SevenNet-l3i5 (machine-learned potential) run on IrRuO4 (space group Cmmm), 1 + 1 superlattice finished: shear modulus (Hill average) = 73.63 GPa, Young's modulus (Hill average) = 201.5 GPa, highest zone-centre vibration of the computed cell = 628.1 cm⁻¹, Poisson's ratio (Hill average) = 0.368, longitudinal speed of sound in a polycrystal = 6.258 km/s, transverse speed of sound in a polycrystal = 2.856 km/s
DFT-PBEsol run on BaMgAg (space group P4/nmm) finished: shear modulus (Hill average) = 6.77 GPa, Young's modulus (Hill average) = 18.61 GPa, elastic constant C11 = 34.02 GPa, elastic constant C12 = 23.00 GPa, elastic constant C13 = 22.64 GPa, elastic constant C33 = 24.77 GPa